Al5Ga3As6Sb2 (Cm, No. 8) was studied in r2SCAN, where its formation energy equals -0.4 eV/atom.
Within r2SCAN, K2Zr2O5 (C2/m) is found to have a formation energy of -3.0 eV/atom.
Sr2Rh2Ru (Immm, No. 71) was studied in PET-OMat-S (machine-learned potential), where its formation energy equals 0.0 eV/atom.
Within LDA, Cs2VI5Br (I4mm, No. 107) (remark: doubtful: it includes the strain energy of another functional's geometry) is found to have a formation energy of -1.5 eV/atom.
Within r2SCAN, Ta6AlGaP (P-6, No. 174) is found to have a formation energy of -0.4 eV/atom.
Ac2HfN2Te2 (I4/mmm, No. 139) was studied in PBEsol, where its formation energy equals -1.6 eV/atom.
TiMoPt4Ag2 (P-4m2, No. 115) was studied in r2SCAN+rVV10 (remark: doubtful: it includes the strain energy of another functional's geometry), where its formation energy equals -0.2 eV/atom.
Within HSE06, Sc4RuCu2Zn (R-3m, No. 166) is found to have a formation energy of -0.4 eV/atom.
Within PET-OMAD-S (machine-learned potential), Ga3AlBAs5 (R3m, No. 160) is found to have a formation energy of -0.2 eV/atom.
Within PET-OMat-S (machine-learned potential), W2C (Pnma, No. 62) is found to have a formation energy of 0.0 eV/atom. Experiment gives W2C (phase not stated) a formation enthalpy of -6.3 kcal/mol, or -0.0911 eV/atom (298 K, combustion calorimetry).
Within PBEsol, BaTa4S6 (P4/mmm, No. 123) is found to have a formation energy of -1.1 eV/atom.
Ti3Si (Cmcm, No. 63) was studied in r2SCAN+rVV10, where its formation energy equals -0.5 eV/atom.